Mg3CdO4 (magnesium cadmium oxide) (#25), lattice parameters set to Mg3ZnO4 values by TASK -> calculated smallest direct gap 4.171 eV
GaAl2As2Sb (I-4m2), +2.25% uniaxial strain along [100], other dimensions held by GW (G0W0@PBEsol) -> calculated smallest direct gap 1.509 eV